Q: What does rigid-ion Morse (force field) give for tetragonal ordered Mg0.5Zn0.5O (P4/mmm) (+1.2% biaxial strain in the (001) plane)?
A: The volume per atom is 9 Å³/atom.

Q: What does PET-MAD-S 1.6 (machine-learned potential) give for Nb2Mo (P-3m1)?
A: The volume per atom is 17 Å³/atom.

Q: What does GFN1-xTB (tight binding) give for tetragonal ordered Sn0.25Si0.75 (P-4m2)?
A: The volume per atom is 24 Å³/atom.

Q: What does GFN1-xTB (tight binding) give for luzonite AlGa3As4 (P-43m)?
A: The volume per atom is 23 Å³/atom.